First-principles data

the gas-phase dissociative ionization e⁻ + GaMe2(NMe2) → GaMe(NMe2) + CH3⁺ + 2 e⁻ | PBE0-D3(BJ)//ωB97X-D3(BJ) (remark: not checked against measurements) | minimum energy thermochemically required for the reaction at 0 K: 13.17 eV
amorphous SiO$_2$ with one added Sb atom, charge state 0, averaged over cells | r2SCAN meta-GGA (remark: not checked against measurements; a learned potential made the glass) | migration barrier over 10 Å from the lowest-energy site: 1.67 eV
otherwise clean AlN(10$\bar{1}$0) surface, reaction Cl* + H* → HCl(g) (recombinative desorption) at two bonded surface atoms (Al-Cl and N-H), surface cell area 1.23 nm² | ωB97M-V//r2SCAN+rVV10 (remark: not checked against measurements) | reaction energy ΔE$_r$ to the isolated products: 3.51 eV
non-crystalline In–Ga–Zn oxide with [In]:[Ga]:[Zn] = 4:2:3, O atom (bonded to 2 Ga and 1 Zn; 2.87 Å from the defect) at an O vacancy holding one H (charge +1; as H on metal; the missing O was bonded to 2 In and 1 Ga; nearest metals Ga at 1.6 Å, In at 2.1 Å, In at 2.9 Å, In at 3.1 Å and Ga at 3.2 Å) | r2SCAN meta-GGA (remark: not checked against measurements; a learned potential made the glass; without the cell's charged background, about 0.2 eV higher per unit of positive charge; with the core hole its sign may differ) | O 1s binding energy shift in the initial-state approximation, relative to the O mean in the pristine film: -0.13 eV | initial-state O 1s core-level binding energy shift relative to the same atom in the defect-free structure: -0.01 eV
gaseous RhCp(NMe3), name: (cyclopentadienyl)(trimethylamine)rhodium | binary-encounter-Bethe (BEB) theory on Hartree-Fock orbitals with an ωB97M-V threshold (remark: not checked against measurements; Hartree-Fock's electronic state may differ from DFT's) | electron-impact TICS at 50 eV: 26.8 Å² | electron-impact TICS at 70 eV: 28.3 Å² | electron-impact TICS at 100 eV: 27.6 Å² | electron-impact TICS at 200 eV: 22.1 Å² | electron-impact TICS at 500 eV: 13.1 Å² | electron-impact TICS at 1000 eV: 7.94 Å²
zinc-blende GaAs [F-43m], interstitial Cr | r2SCAN with HSE06 band edges (remark: a lower state may be missing; a further charge may be stable) | highest stable charge q: 1 e | minimum stable charge state: 0.00 e
LaRu$_2$Ge$_2$ [I4/mmm], r2SCAN lattice parameters and atomic positions | r2SCAN with spin–orbit coupling | ballistic-limit conductance per cross-sectional area, current crossing the (001) plane: 0.584 ×10¹⁵ S/m² | ballistic-limit conductance per cross-sectional area, current crossing the (100) plane: 0.321 ×10¹⁵ S/m² | ballistic-limit conductance per cross-sectional area, current crossing the (110) plane: 0.341 ×10¹⁵ S/m² | ballistic-limit conductance per cross-sectional area, current crossing the (101) plane: 0.380 ×10¹⁵ S/m² | ballistic-limit conductance per cross-sectional area, current crossing the (111) plane: 0.350 ×10¹⁵ S/m²
tungsten mononitride [Pm$\bar{3}$m], hydrogen trapped by the nitrogen vacancy | RPBE on rescaled r2SCAN geometries (remark: not checked against measurements) | log₁₀(N$_{vac}$/N$_{host}$) for a trapped H fraction of 0.5 at T = 100 °C: -14.5 | log₁₀(N$_{vac}$/N$_{host}$) for a trapped H fraction of 0.5 at T = 400 °C: -8.3 | log₁₀(N$_{vac}$/N$_{host}$) for a trapped H fraction of 0.5 at T = 800 °C: -5.4